Simulation summary

Task: estimate the LAK on r²SCAN geometries result for an O atom (neighbours Ga at 1.82 Å (which has 3 O), Ga at 1.89 Å (4 O), Zn at 2.18 Å (4 O); 2.22 Å from the defect) at an O vacancy holding one H (charge 0; as H on metal; the missing O was bonded to 1 In, 1 Ga and 1 Zn; nearest metals Zn at 1.7 Å, In at 2.0 Å, Ga at 2.4 Å, Ga at 3.4 Å and Ga at 3.6 Å) in amorphous InGaZnO₄ generated with a cooling rate of 3 K/ps (remark: a learned potential made the glass; this form is never the stable one in HSE06).
Answer: integrated s spin density within the atom's PAW sphere 0.004 electrons and p-projected spin density integrated over the atomic PAW sphere 0.082 electrons

Q: What does r²SCAN+rVV10 give for ZrO₂:(In,Nb) in the polar Pca2₁ phase, on 6.25% and 6.25% of cation sites respectively (σ = 0, one Zr₂₈In₂Nb₂O₆₄ SQS supercell, coherent polarization reversal with polar/spacer layer exchange) (remark: this method missed its lab check; another path to the same state is lower; real films switch at far lower fields)?
A: The forward-switching intrinsic E_c, from the steepest gradient of the energy–polarization path is 13.6 MV/cm and the E_c (intrinsic, max. path slope, backward) is 13.1 MV/cm.

Q: What does r²SCAN+rVV10 give for the etch step *Au + *Br → AuBr(g) (the Au is an adatom, and takes Br from the terrace) on Au(111) with 0.9×10¹⁴ Br/cm² on its terrace (cell area 1.16 nm²) (remark: the saddle may be that of another motion)?
A: The r(Au-Br) at the TS, bond formed is 3.90 angstrom, the r‡(Au-Br), shorter of two cleaved bonds is 2.69 angstrom, the Au-Br interatomic distance at the saddle point, longer of two bonds the reaction breaks is 2.72 angstrom and the lower bound on ν‡, the imaginary frequency at the saddle point is 17 cm-1.

Task: estimate the ωB97M(2)//PBE0-D3(BJ) result for the gas-phase reaction ScCp2Cl → ScCp2 + Cl (remark: not checked against measurements).
Answer: bond dissociation enthalpy (BDE) at 298 K 496.0 kJ/mol